Simulation summary

Within GGA-PBEsol, LuRuB [P-62m] (+1% biaxial strain in the (0001) plane) is found to have a mean biaxial stress (tension positive) of 2.735 GPa.

tetragonal BaCaTi$_2$O$_6$ [P4/mmm] (+1.5% isotropic strain within the (001) plane) was studied in GGA-PBEsol, where its mean biaxial stress (tension positive) equals 5.306 GPa.

Within PBE+D3(BJ), monoclinic AgGaSSe [Pm] (-1.5% isotropic strain within the (010) plane) is found to have a mean biaxial stress (tension positive) of -1.981 GPa.

cubic SrPb$_3$ [Pm-3m] (-2% isotropic strain within the (001) plane) was studied in GGA-PBEsol, where its mean biaxial stress (tension positive) equals -1.337 GPa.

monoclinic In$_8$P$_3$As$_2$Sb$_3$ [Pm] (+3% isotropic strain within the (100) plane) was studied in GGA-PBEsol, where its mean biaxial stress (tension positive) equals 2.857 GPa.

monoclinic LiSbSe$_2$ [Cm] (-3% isotropic strain within the (001) plane) was studied in DFT-LDA, where its mean biaxial stress (tension positive) equals -4.959 GPa.

Within r2SCAN meta-GGA, tetragonal Hf$_2$ZrTiO$_8$ [P-42m] (-1.2% isotropic strain within the (001) plane) is found to have a mean biaxial stress (tension positive) of -5.925 GPa.

calcite-type gallium orthoborate (+3% isotropic strain within the (0001) plane) was studied in GGA-PBEsol, where its mean biaxial stress (tension positive) equals 13.69 GPa.

orthorhombic InGa$_3$AlSb$_5$ [Imm2] (-2.4% isotropic strain within the (001) plane) was studied in GGA-PBE, where its mean biaxial stress (tension positive) equals -1.860 GPa.

cubic caesium lead bromide [Pm-3m] (+2% biaxial strain in (111), no Poisson relaxation) was studied in SCAN, where its mean biaxial stress (tension positive) equals 0.815 GPa.

Within GGA-PBEsol, cubic germanium(II) telluride (+3% biaxial strain in (001), no Poisson relaxation) is found to have a mean biaxial stress (tension positive) of 4.218 GPa.

hexagonal Ge$_3$Si$_3$N$_8$ [P-6] (-2% isotropic strain within the (0001) plane) was studied in GGA-PBEsol, where its mean biaxial stress (tension positive) equals -9.543 GPa.

Within GGA-PBE, tetragonal Ba$_2$ZrPbO$_6$ [P4/mmm] (-3% isotropic strain within the (001) plane) is found to have a mean biaxial stress (tension positive) of -9.623 GPa.

tetragonal KGdIr$_2$Se$_6$ [P4/mmm] (+2.4% biaxial strain in (001), no Poisson relaxation) was studied in PET-OMat-S (machine-learned potential), where its mean biaxial stress (tension positive) equals 3.338 GPa.

Within rev-vdW-DF2, monoclinic Mo$_4$Te$_7$S [Cm] (+3% biaxial strain in (001), no Poisson relaxation) is found to have a mean biaxial stress (tension positive) of 2.446 GPa.

Within GGA-PBEsol, monoclinic HfTiO$_4$ (hafnium titanate) [C2/m] (-2.4% isotropic strain within the (001) plane) is found to have a mean biaxial stress (tension positive) of -6.192 GPa.

stannite-type copper cadmium tin selenide (+1% isotropic strain within the (001) plane) was studied in GGA-PBEsol (remark: doubtful), where its mean biaxial stress (tension positive) equals 0.530 GPa.

trigonal GaAlNAs [P3m1] (-3% biaxial strain in (0001), no Poisson relaxation) was studied in r2SCAN meta-GGA, where its mean biaxial stress (tension positive) equals -7.757 GPa.

orthorhombic PdAuSn$_8$ [C222] (+3% isotropic strain within the (100) plane) was studied in GGA-PBE, where its mean biaxial stress (tension positive) equals 1.550 GPa.

hexagonal CaCuP [P6$_3$/mmc] (-0.5% isotropic strain within the (0001) plane) was studied in GGA-PBEsol (remark: doubtful), where its mean biaxial stress (tension positive) equals -0.979 GPa.

Within GGA-PBEsol, HfGeO4 [I41/a] (+1.5% biaxial strain in the (001) plane) is found to have a mean biaxial stress (tension positive) of 7.123 GPa.

MgZnHf2O6 [R3] (-2.4% biaxial strain in the (0001) plane) was studied in r2SCAN meta-GGA, where its mean biaxial stress (tension positive) equals -10.15 GPa.

AgCuNiSn [F-43m] (+1.5% biaxial strain in the (001) plane, other dimensions held) was studied in GGA-PBE (remark: doubtful), where its mean biaxial stress (tension positive) equals 3.363 GPa.

GeSi2 [C2/m] (-3% biaxial strain in the (001) plane) was studied in GGA-PBEsol, where its mean biaxial stress (tension positive) equals -6.764 GPa.